DFT results

pristine RuAl (110) facet, surface Al atom (bonded to 6 Ru and 4 Al, and to I of the adsorbate; level with the adsorbate-free surface's top heavy atom) beside reacted SiH2I2 (split into SiH (on Ru), H (on Ru), I (on Ru) and I (on Al and Ru)), coverage 1.00 per nm²; r²SCAN on r²SCAN+rVV10 geometries (remark: other products may be lower); Bader charge on Al in the ground state: 1.92 e; net Bader charge of the core-ionized aluminum atom, core-hole charge included: 0.43 e
polar orthorhombic (Pca21) ZrO2 with Lu on 12.5% of the cation sites and Ta on 12.5% of the cation sites, stress-free, one quasi-random Zr24Lu4Ta4O64 cell, uniform polarization reversal through the tetragonal structure; r²SCAN+rVV10 (remark: this method missed its lab check; real films switch at far lower fields); E_c (intrinsic, max. path slope, forward): 10.2 MV/cm; intrinsic E_c from the steepest slope of the path (backward): 10.7 MV/cm
HfZrO4 in Pc, F on O's site next to Mg on Hf's site, an ordered alloy, in its lowest form at each charge; HSE06 (remark: not checked against measurements); change in defect formation energy at -1.5% volumetric strain under hydrostatic deformation, charge state -1, Fermi level at the VBM: 13 meV; change in defect formation energy at +1.5% volumetric strain under hydrostatic deformation, charge state -1, Fermi level at the VBM: -20 meV; formation enthalpy change of the defect in charge state -1 with -2% equibiaxial strain in the (001) plane, Fermi energy at the valence-band edge: -82 meV; formation enthalpy change of the defect in charge state -1 with +2% equibiaxial strain in the (001) plane, Fermi energy at the valence-band edge: 1 meV; ΔE_f (q = -1, E_F = E_VBM) at -1% strain under uniaxial stress along [100]: -24 meV; ΔE_f (q = -1, E_F = E_VBM) at +1% strain under uniaxial stress along [100]: 15 meV
Mo(110), with half a layer of O in threefold hollows (2×1), surface Mo atom (bonded to O and 10 Mo, and to N of the adsorbate; 1.0 Å below the adsorbate-free surface's top heavy atom) beside intact adsorbed SiMe2(NMe2)2, coverage 0.89 per nm²; PBEsol ΔSCF on r²SCAN+rVV10 geometries (remark: its lab check passed, but had no case like this); E_B(Mo 3d5/2) (E_F = 0, calibrated to one experimental line): 228.06 eV; Mo 3d5/2 binding energy shift relative to the substrate peak: 0.16 eV
6-cation-layer brookite TiO2(210) slab in vacuum, indexed on a 9.2 × 5.4 × 5.1 Å cell, bare; one-shot HSE06 on r²SCAN+rVV10 orbitals and geometries (remark: not checked against measurements; one-shot gaps come out too wide in this compound; the k-mesh can miss a band edge); EA (average of both surfaces): 4.04 eV; computed band gap E_g (counting any surface states): 4.16 eV
gas-phase reaction ScCp2(nPr) → ScCp2 + nPr; ωB97M(2)//PBE0-D3(BJ) (remark: not checked against measurements); reaction enthalpy for bond cleavage at 298 K: 264.4 kJ/mol
L12 ZrIr3 in Pm-3m, (110) top surface, current in that plane and perpendicular to [001], single crystal with fully diffuse surfaces; r²SCAN + a Boltzmann size-effect model (remark: not checked against measurements; its bulk resistivity comes from a calculation that missed its lab check); line resistivity at 295 K (5 nm CD, aspect ratio 1): 26.3 μΩ·cm; line resistivity at 295 K (10 nm CD, aspect ratio 1): 17.8 μΩ·cm; line resistivity at 295 K (20 nm CD, aspect ratio 1): 13.4 μΩ·cm
one V atom on free-standing monolayer h-BN with a single N vacancy, at the transition state for passing through; r²SCAN+rVV10 (remark: the top is a crossing of two electronic states); Δz from the sheet mid-plane (positive upward): -0.54 angstrom; q_Bader(V): 1.16 e; Hirshfeld magnetic moment of V: 1.25 μB; net spin magnetization: 2 μB; nearest-neighbor V–B distance: 1.87 angstrom; nearest-neighbor V–N distance: 1.87 angstrom
Ca2Pd2Ga intermetallic in C2/c, r2SCAN structure, axes b < c < a; HSE06; ratio λ/⟨σ⟩ of mean free path to direction-averaged conductivity (constant λ): 33.8 ×10⁻¹⁶ Ω m²
an isolated pair of neutral Ti and Rb atoms, lowest electronic state found, head-on collision, by centre-of-mass energy; scalar-relativistic PBE0 (remark: not checked against measurements); distance of closest approach at 1 eV: 2.258 angstrom; distance of closest approach at 3 eV: 1.977 angstrom; distance of closest approach at 10 eV: 1.665 angstrom; distance of closest approach at 30 eV: 1.378 angstrom; distance of closest approach at 100 eV: 1.067 angstrom; distance of closest approach at 300 eV: 0.812 angstrom
intrinsic SF on (111) in a disordered face-centred cubic Ag0.75Au0.25 alloy, without segregation; RPBE on r²SCAN geometries (remark: the same calculation in r2SCAN missed its lab check); areal fault energy: 16.8 mJ/m²
SiMe3(NMe2) adsorbed on GaN(0001), with OH on three in four of the top Ga atoms and H2O on the rest, coverage 0.95 per nm², reacted: SiC5H16N (with H from the surface, unbound); HSE06-D3//r²SCAN+rVV10 (remark: not checked against measurements; the slab has an unscreened polarization field; the surface is metastable, as it has a lower form; other products may be lower); adsorption energy of the reacted state relative to the gas-phase molecule (negative if exothermic): -0.86 eV